Calculated properties

Within Boltzmann transport at a constant relaxation time (r2SCAN's bands fitted to HSE06's, with spin-orbit coupling), TiZnCsOF5 [Imma] is found to have a maximum n-type power factor at 600 K (τ = 10 fs) of 67.6 μW/(cm K²), an n-type PF_max (best axis, 600 K, τ = 10 fs) of 201.9 μW/(cm K²), a p-type power factor maximised over carrier concentration at 600 K for a 10 fs scattering time of 55.4 μW/(cm K²), a peak thermoelectric power factor (PF) for holes along the most favourable axis at 600 K with a constant relaxation time of 10 fs of 152.0 μW/(cm K²), an inertial (conductivity) effective mass at 10²¹ electrons/cm³ and 600 K of 1.83 m_e and an n-type Seebeck coefficient S (CRTA, n = 10²¹ cm⁻³, T = 600 K) of -209.4 μV K⁻¹.
ZnCd4S5 [R3m] was studied in Boltzmann transport at a constant relaxation time (r2SCAN's bands fitted to HSE06's, with spin-orbit coupling), where its maximum n-type power factor at 600 K (τ = 10 fs) equals 4.6 μW/(cm K²), its n-type PF_max (best axis, 600 K, τ = 10 fs) equals 4.8 μW/(cm K²), its p-type power factor maximised over carrier concentration at 600 K for a 10 fs scattering time equals 27.5 μW/(cm K²), its peak thermoelectric power factor (PF) for holes along the most favourable axis at 600 K with a constant relaxation time of 10 fs equals 32.5 μW/(cm K²), its m*_cond (p = 10²¹ cm⁻³, T = 600 K) equals 1.42 m_e and its p-type Seebeck coefficient S (CRTA, p = 10²¹ cm⁻³, T = 600 K) equals 117.6 μV K⁻¹.
Within Boltzmann transport at a constant relaxation time (r2SCAN's bands fitted to HSE06's, with spin-orbit coupling), α-WO3 [P4/nmm] is found to have a maximum n-type power factor at 600 K (τ = 10 fs) of 28.0 μW/(cm K²), an n-type PF_max (best axis, 600 K, τ = 10 fs) of 42.1 μW/(cm K²), a p-type power factor maximised over carrier concentration at 600 K for a 10 fs scattering time of 30.4 μW/(cm K²), a peak thermoelectric power factor (PF) for holes along the most favourable axis at 600 K with a constant relaxation time of 10 fs of 45.2 μW/(cm K²), an inertial (conductivity) effective mass at 10²¹ electrons/cm³ and 600 K of 0.37 m_e and an n-type Seebeck coefficient S (CRTA, n = 10²¹ cm⁻³, T = 600 K) of -30 μV K⁻¹.
stannite InZn2CuSe4 (temperature: 600, bands: hse06, doping: 21) was studied in Boltzmann transport at a constant relaxation time (r2SCAN's bands fitted to HSE06's, with spin-orbit coupling), where its maximum n-type power factor at 600 K (τ = 10 fs) equals 3.7 μW/(cm K²), its n-type PF_max (best axis, 600 K, τ = 10 fs) equals 3.8 μW/(cm K²), its peak σS² along the most favorable axis relative to σS² along the least favorable axis at equal n-type doping (600 K) equals 1.1, its p-type Seebeck coefficient S (CRTA, p = 10²¹ cm⁻³, T = 600 K) equals 110 μV K⁻¹, its m*_cond (p = 10²¹ cm⁻³, T = 600 K) equals 0.96 m_e and its p-type Fermi surface complexity factor N_v*K* (10²¹ cm⁻³, 600 K) equals 3.1.